DFT results

1. an isolated pair of neutral P and In atoms, lowest electronic state found, spin-unrestricted: scalar-relativistic r²SCAN net number of unpaired electrons at 2.2 Å 2
2. rhombohedral ZnInGaO4 (space group R3m), P(O) center, Wyckoff 3a site, 3-fold coordinated by Ga, mean neighbour distance 1.91 Å: r²SCAN phosphorus Bader net charge at a total defect charge of +5 2.66 e, phosphorus Bader net charge at a total defect charge of +3 2.65 e, phosphorus Bader net charge at a total defect charge of +1 0.12 e, phosphorus Bader net charge at a total defect charge of -1 -1.06 e
3. Y-doped rutile TiO2 with 2 Y replacing Ti and 1 O vacancy per 8 formula units, (101) epilayer commensurately strained on RuO2, most stable atomic arrangement identified, sp. gr. P1, crystallographic axes of ideal rutile: PBEsol on r²SCAN+rVV10 geometries (remark: not checked against measurements; the rutile cell is partly reconstructed) avg. Ti Born effective charge (BEC, aa component) 5.24 e, mean titanium dynamical effective charge along the b axis 5.20 e, average c-axis Born charge of titanium 5.87 e, avg. Y Born effective charge (BEC, aa component) 4.06 e, mean yttrium dynamical effective charge along the b axis 4.11 e, average c-axis Born charge of yttrium 4.10 e
4. bixbyite In2O3 (space group Ia-3), (H(i) + O(i)) complex, charge -1, atom: O with 4 In at 2.03 to 2.53 Å and 1 O at 2.44 Å, 2.4 Å from the defect: HSE06 ΔSCF on r²SCAN geometries (remark: such values missed their lab check) O 1s BE shift vs. pristine crystal -1.09 eV
5. W (110), bare, bis(cyclopentadienyl)dimethylhafnium adsorbed on a full inhibitor layer of butanal (bound by butanal → C4H7O* + ½ H2; 4.0 per nm²), less one molecule per cell,, 1.48 nm² supercell: optB88-vdW//r²SCAN+rVV10 (remark: not checked against measurements) molecular adsorption energy (negative if bound) -1.05 eV
6. gaseous Ir(acac)(C4H6), name: (acetylacetonato)(butadiene)iridium: binary-encounter-Bethe (BEB) theory on Hartree-Fock orbitals with an ωB97M-V threshold (remark: not checked against measurements; Hartree-Fock's electronic state may differ from DFT's) electron-impact ionisation rate coefficient for Maxwellian electrons at kT = 2 eV 1.3e-15 m³/s, electron-impact ionisation rate coefficient for Maxwellian electrons at kT = 3 eV 7.9e-15 m³/s, electron-impact ionisation rate coefficient for Maxwellian electrons at kT = 5 eV 4.3e-14 m³/s, electron-impact ionisation rate coefficient for Maxwellian electrons at kT = 10 eV 2.1e-13 m³/s
7. ZrO2:Cd (Pca2₁, 6.25% cation-site substitution, 3.12% of O sites vacant for charge balance), 0 GPa, Zr30Cd2O62 quasirandom supercell, single configuration, single domain, 1-axis on the long axis, 3-axis on the polarization vector as defined from cubic fluorite: HSE06 (remark: not checked against measurements) piezoelectric stress coefficient e33 -0.96 C/m2, piezoelectric stress coefficient e31 -1.43 C/m2, piezoelectric stress coefficient e32 -1.59 C/m2, piezoelectric stress coefficient e15 -0.21 C/m2, piezoelectric stress coefficient e24 0.53 C/m2
8. cubic Cu (space group Fm-3m), randomly placed interstitial N atoms, c = 12.0/100 per lattice site: PBEsol mass density 8.72 g/cm³, volume dilatation referred to a perfect lattice of as many sites (uncertain by no less than 0.5 percentage points) 9.8 %
9. aqueous equilibrium C6H22N4⁴⁺ ⇌ C6H21N4³⁺ + H⁺, ligand, in any protonation state: triethylenetetramine: LC-ωPBE-D3(BJ)/SMD//B3LYP-D4 with no outer waters and a literature proton hydration energy (remark: the same calculation in ωB97M-V/SMD missed its lab check; the method's mean absolute error on like measurements is 3.8 log units) ionisation constant pKa at 25 °C 2.1
10. lone vanadium atom on a free-standing one-layer 1H-WS2 membrane with a top-side S vacancy dimer: rev-vdW-DF2 on r²SCAN+rVV10 geometries (remark: not checked against measurements) penetration barrier from above, relative to the landing site 2.95 eV, Ea for penetration of the sheet from below, from the landing site 1.03 eV
11. a regular O atom near the interface of amorphous HfO2 on amorphous In2O3, 1.7 Å into the amorphous HfO2 from interface 2, total charge +1, reaction: O-H → H on another O, sought towards the channel's middle: r²SCAN (remark: one path at one site in one model; not checked against measurements) forward reaction barrier 0.12 eV
12. gas-phase reaction TaO(OiPr)3 → TaO(OH)(OiPr)2 + propene: transition-state theory on PBE0-D3(BJ) (remark: not checked against measurements) log10 k_uni (s⁻¹) in the high-pressure limit at 200 °C -11.5, log10 k_uni (s⁻¹) in the high-pressure limit at 300 °C -6.9, log10 k_uni (s⁻¹) in the high-pressure limit at 400 °C -3.6
13. bare TiN(100) surface, reaction aniline → C6H6N* + H* (by C-H scission, on the surface's metal atoms), 1.16 nm² supercell, gas pressure 10 Pa: transition-state theory on rev-vdW-DF2//r²SCAN+rVV10 (remark: this method missed its lab check on sticking probabilities) Arrhenius activation energy referenced to the adsorbed state at 250 °C 1.42 eV, common logarithm of the forward reaction rate coefficient (per second, from the adsorbed state) at 250 °C -1.0, decadic logarithm of the reverse reaction rate constant, k in s⁻¹, at 250 °C 7.6, log10 of the reaction probability at 250 °C -8.4
14. cubic IrAl (space group Pm-3m), free-standing 0.64 nm thick (110) film, slab of 3 atomic layers, ordered F adlayer (7.9 atoms/nm²) on the top surface, 300 K, transport along [001]: PBEsol + non-self-consistent spin-orbit coupling on rescaled r²SCAN geometries (remark: not checked against measurements) ballistic conductance per unit width G/W 6.92 G₀/nm, conductance per unit cross-section in the ballistic limit 0.845 ×10¹⁵ S/m², conductance per unit cross section relative to bulk in the ballistic limit 2.59, fraction of bulk conductivity at the same constant scattering time 2.14, ballistic conductance ratio G/G_clean (same crystallographic direction) 0.809
15. second intermediate in the aqueous cleavage of the Si-Si bond of SiF-Si under the dimer of a nine-atom cage cut from Si(100) and capped with H (a cluster model of silicon) by F⁻, 3 further explicit waters, etchant at 1 mol/L, associative path; at this point: with the bond broken and a new group on the center: B3LYP-D4/C-PCM distance between the central Si and the leaving Si 3.871 angstrom
16. the gas-phase dissociative electron attachment e⁻ + TeH(SiH3) → TeH⁻ + SiH3: B2GP-PLYP-D3(BJ)//ωB97X-D3(BJ) (remark: not checked against measurements) thermochemical reaction threshold ΔE(0 K) 0.69 eV
17. a free-standing (011) film of 8 cation layers cut from monoclinic (P21/c) ZrO2, at +3% biaxial strain, bare: r²SCAN+rVV10 (remark: not checked against measurements) surface energy γ (mean of both faces, relative to the equally strained crystal) 1.7 J/m², energy relative to the unstrained bulk monoclinic (P21/c) phase 579.4 meV per cation, energy of the corresponding bulk at the same strain with respect to unstrained monoclinic (P21/c) bulk 55.4 meV per cation, vacuum-level difference ΔE_vac between the two sides (absolute value) 0.00 eV
18. gaseous MoCpBr2⁻, anion of: dibromo(cyclopentadienyl)molybdenum: ωB97M-V//ωB97X-D3(BJ) spin multiplicity of the ground state 3
19. Ru (space group P63/mmc), step along [1-210] (that of faces tilted towards (10-10)) on the (10-11) surface, unreconstructed, terrace ending in a close pair of planes, one layer high, from the vicinal (30-32) surface with terraces 13.4 Å wide, second lowest-energy edge termination in PBEsol, whose least coordinated atom is Ru with 6 neighbours, mean over the Ru atoms with 9 neighbours within 3.15 Å: PBEsol z − z_bulk (z along the outward normal of the vicinal surface) -0.06 angstrom, mean signed deviation of bond lengths from their bulk values -1.1 %, εd − EF (occupied states only) -2.78 eV
20. hexagonal GaP (space group P63mc), extrinsic stacking fault on (0001): LDA on r²SCAN geometries (remark: not checked against measurements) fault energy per unit area -71.8 mJ/m²
21. monoclinic HfO2, (C(O) + Li(i)) complex, lowest-energy configuration for each charge state: HSE06 (remark: not checked against measurements) (0/+1) defect level above the top of the valence band 2.65 eV, pressure derivative of the (+1/0) level position above the valence-band maximum -17 meV/GPa, linear pressure coefficient of E_CBM − ε(+1/0) 17 meV/GPa
22. Al2SiO5 in the amorphous state, reaction Al-O + HF → Al-F + H-O of one molecule with one Al-O bond, a single typical 1.8 Å bond between the attacked Al (bound to 4 O) and the leaving O (bound to 3 Al, angles to the bond 123° and 127°): r²SCAN+rVV10 (remark: a learned potential made the glass; other bonds change too; the molecule falls apart with no barrier; the attacked bond doesn't fully break) ΔZPE of reaction (vs. free molecule + bare glass) 0.12 eV
23. adsorbed CH3CH2CH3 on Si-terminated Mo5Si3(110): rev-vdW-DF2 (remark: this method missed its lab check) energy of adsorption (negative = exothermic) -0.33 eV, E_form using CH4 gas and H2 gas as references 1.00 eV
24. aqueous conversion of [Cu(C3H5NO2S)(H2O)]⁻ (distorted T-shaped, singlet, ligand bound by 1 amine N and 1 thiol S) to [Cu(C3H6NO2S)(OH)]⁻ (linear, singlet, ligand bound by 1 thiol S, protonated at amine N), balanced by liquid water; ligand, in any protonation state: L-cysteinate: PBE0-D3(BJ)/SMD//B3LYP-D4 with no outer waters (remark: not checked against measurements) standard ΔG at 25 °C -4.1 kJ/mol